Within r2SCAN+rVV10 and r2SCAN, rhombohedral As$_2$TeSe$_2$ (#160) (remark: signs depend on the cell's orientation) is found to have a piezoelectric constant e$_{15}$ of -0.77 C/m², a piezoelectric constant e$_{22}$ of 9.41 C/m², a piezoelectric constant e$_{31}$ of -0.08 C/m² and a piezoelectric constant e$_{33}$ of -0.74 C/m².

Within r2SCAN+rVV10, cubic Sr$_4$As$_2$Te (#227) (at 300 K) is found to have a median heat-carrier MFP of 26 nm, a v$_{median}$ of heat-carrying phonons of 1.6 km/s and a median phonon lifetime (heat-carrying modes) of 15 ps.

orthorhombic La$_3$AlO$_6$ (#36) was studied in DFT-r2SCAN, where its mean force-constant self-term for La equals 203 N/m, its mean force-constant self-term for Al equals 418 N/m and its mean force-constant self-term for O equals 162 N/m.

Within PBEsol+U, Ca2CoReO6 (P21/c, monoclinic) (remark: without LO-TO splitting) is found to have a highest-frequency Γ mode without LO–TO splitting of 769 cm⁻¹.

cubic TlPd$_3$O$_4$ (#225) was studied in DFT-r2SCAN, where its nearest-neighbour bond length d(Pd–O) equals 2.01 Å, its nearest-neighbour bond length d(Tl–O) equals 2.36 Å and its nearest-neighbour bond length d(Tl–Pd) equals 3.40 Å.

Within r2SCAN+rVV10, As2P (C2/m) is found to have a mean force-constant self-term for As of 159 N/m and a mean force-constant self-term for P of 170 N/m.

Hole carriers in hexagonal LaSeF (#194) was studied in HSE06 + SOC, where its Seebeck coefficient S at room temperature and doping concentration 1e+18 cm⁻³ equals 492 μV/K, its Seebeck coefficient S at room temperature and doping concentration 1e+19 cm⁻³ equals 301 μV/K, its Seebeck coefficient S at room temperature and doping concentration 1e+20 cm⁻³ equals 141 μV/K and its Seebeck coefficient S at room temperature and doping concentration 1e+21 cm⁻³ equals 41 μV/K.

Within DFT-r2SCAN, rhombohedral CuNbO$_3$ (#167) (remark: has imaginary modes; without LO-TO splitting) is found to have a highest-frequency Γ mode without LO–TO splitting of 792 cm⁻¹.

Within DFT-r2SCAN, orthorhombic La$_2$Fe$_2$S$_5$ (#36) is found to have a one-dimensional rms displacement of La atoms at 0 K of 0.036 Å, a one-dimensional rms displacement of Fe atoms at 0 K of 0.051 Å and a one-dimensional rms displacement of S atoms at 0 K of 0.053 Å.

RhSF (P3m1) (at 600 K) was studied in r2SCAN+rVV10, where its third- to second-order force ratio F$_3$/F$_2$ in percent at classical thermal displacements equals 21, its percentage of the inverse lifetime of heat-carrying phonons due to four-phonon collisions equals 9 and its wave-like tunneling share of κ$_L$ in percent equals 1.

beta-ZnB4O7 was studied in DFT-r2SCAN, where its ε$_s$ equals 8.

Within r2SCAN+U, monoclinic NbVO$_4$ (#12) (at 600 K) is found to have a 50% quantile of the κ$_L$-weighted phonon frequency distribution of 84 cm⁻¹ and a 90% quantile of the κ$_L$-weighted phonon frequency distribution of 316 cm⁻¹.